First-principles data

## Al2Ni6B (Fm-3m)
r2SCAN results
E_f: -0.45 eV/atom

## MnCo3Na3O8 (R-3m)
r2SCAN+U results
largest site-resolved magnetic moment: 2.66 μB
Js: 0.00 T
lowest energy among non-FM spin configurations, referenced to FM: -2 meV per magnetic atom

## ZnCdSi2P4 (I-4)
Boltzmann equation in r2SCAN results
r2SCAN BTE coherent share of κ_lat at 300 K: 0.64 %
κL,max/κL,min at 300 K (r2SCAN, BTE): 1.06
smallest eigenvalue of the κL tensor at 300 K (r2SCAN-BTE): 14.81 W/m-K
mean fractional phonon linewidth ⟨Γ/ω⟩ at T = 300 K from r²SCAN: 0.7 %
average lattice thermal conductivity at 300 K from the Boltzmann transport equation with r2SCAN: 15.44 W/m-K

## BeZnO2 (I-42d)
HSE06 results
calculated band-gap energy: 4.62 eV

## V2CoSe4 (C2/m)
r2SCAN results
remark: the magnetic order is undecided
largest site-resolved magnetic moment: 2.27 μB
Js: 0.00 T
lowest energy among non-FM spin configurations, referenced to FM: -11 meV per magnetic atom

## WC-type WN (10-10) surface
PBEsol results
surface energy per unit area: 1.67 J/m^2

## LuTaC2 (R-3m)
r2SCAN results
shear modulus: 183 GPa
modulus of elasticity: 434 GPa

## Al4B6O15 (R3), (02-21) surface
r2SCAN+rVV10 results
surface energy per unit area: 1.36 J/m^2

## ZnCdMg2Se4 (I-42m)
at 0 K, r2SCAN+rVV10 results
max. clamped EO coefficient rij: 1.99 pm/V
maximum clamped electro-optic figure of merit n³r: 23.8 pm/V
highest ratio of constant-strain n³r to relative permittivity along the field: 2.98 pm/V

## Hf3SiO8 (I-42m)
r2SCAN results
cell volume per atom: 10.6 Å³ per atom

## MoLaO4 (P21/c), spin-unpolarized
HSE06 results
calculated minimum direct energy gap: 1.63 eV
density: 6.23 g/cc

## α-quartz-type GaAsO4, wavelength: 193, thickness: 1000, diameter: 30, bias: 2, gap: G0W0, bands: semilocal
G0W0@r2SCAN, with r2SCAN's spin-orbit correction results
calculated absorber energy bandgap (Eg) in the photodiode: 6.64 eV

## La2SbO (P4/nmm)
r2SCAN results
shear modulus: 35 GPa
modulus of elasticity: 91 GPa

## TiNi4GeO8 (F-43m)
r2SCAN+U results
Debye-averaged speed of sound: 4.24 km/s
maximum sound velocity over all directions: 7.51 km/s
minimum sound velocity over all directions: 3.57 km/s
Zac (polycrystalline): 41.6 MRayl
amorphous limit of the lattice thermal conductivity at 300 K from the Cahill model: 1.37 W/m-K

## Sr2AuBi (Fm-3m)
r2SCAN+rVV10 results
magnetization M: 0.00 μ_B/atom

## Tm2Te4O11 (101) surface (C2/c)
r2SCAN results
surface energy per unit area: 0.37 J/m^2

## ScPdSn (P-62m)
r2SCAN results
magnetization M: 0.00 μ_B/atom

## half-Heusler SnPtHf
HSE06 results
assured hole density-of-states effective mass (HSE06): 1.33 m0

## CsRbS2H2 (I4/m)
PBEsol, with HSE06's band energies results
acoustic-mode share of the resistance to electron transport, to the nearest 5 percent: 0.00 %
electron momentum relaxation time: 9 fs
μn from full matrix elements, maximum over axes: 45 cm2/V·s
electron density-of-states effective mass (HSE06): 0.39 m0
in-plane (basal) mobility of electrons in a uniaxial crystal: 39 cm2/V·s
weighted electron mobility μ(m*_DOS/me)^(3/2): 10 cm2/V·s

## AuPtHf (111) surface (P4/nmm)
r2SCAN results
WF: 4.05 eV

## Be2IrTi (111) surface (Fm-3m)
r2SCAN results
surface energy per unit area: 2.29 J/m^2

## Sn2InY (010) surface (Cmmm)
r2SCAN results
surface energy per unit area: 0.60 J/m^2

## Be2MgAs2 (P-3m1), gap: G0W0, wavelength: 365, pitch: 164, height: 292
r2SCAN with the gap of G0W0@r2SCAN, with independent particles results
film n at 365 nm: 3.81
film extinction coefficient at 365 nm: 0.00

## CuCdVO4 (Cmcm)
AMSET without the carriers' screening of phonons (r2SCAN's bands fitted to HSE06's, with spin-orbit coupling) results
polar optical phonon (POP) fraction of intrinsic electron scattering at 300 K: 94 %
AMSET n-type PF_best/PF_worst at 300 K and the optimal doping for the best axis: 5.4
AMSET power factor at 300 K and optimal electron doping along the most favourable axis: 4.3 μW/(cm K²)
AMSET n-type conductivity at 300 K for n = 10¹⁹ cm⁻³: 1 S/cm
AMSET carrier mobility at an n-type doping level of 10¹⁹ cm⁻³ and T = 300 K: 1 cm2/V·s

## AlIn3Sb4 (I-42m)
HSE06 results
calculated band-gap energy: 0.84 eV

## TaInSr2O6 (P21/c)
r2SCAN results
E_f: -2.98 eV/atom

## Al2SiTe (I-42d), pair: Si Te
PET-MAD, in a cluster expansion on structures that the potential relaxed and DFT didn't results
disordering temperature from a cluster expansion fitted to a machine-learning potential: 1130 K
temperature of complete disorder from a cluster expansion fitted to a machine-learned potential: 1180 K
antisite fraction at 1000 K from an MLIP-based cluster expansion: 0.5 %
cluster-expansion ordering energy based on a machine-learned interatomic potential: 70 meV atom⁻¹

## Ti3CN2 (Immm)
r2SCAN, with independent particles results
film extinction coefficient at 193 nm: 2.13
film n at 193 nm: 2.06

## Rh3Sc2Ge5 (Cmc21)
r2SCAN results
density: 7.70 g/cc
energy relative to the most stable decomposition products: 43 meV atom⁻¹
cohesion energy: 5.10 eV/atom
density of states at the Fermi level: 0.35 per eV per atom

## Cs5Te3 (I4/m)
HSEsol results
cell volume per atom: 46.9 Å³ per atom

## arsenopyrite-type RuSbTe
r2SCAN+rVV10 results
magnetization M: 0.00 μ_B/atom

## kesterite-type SnMgCu2Se4 (211) surface
r2SCAN results
surface energy per unit area: 0.48 J/m^2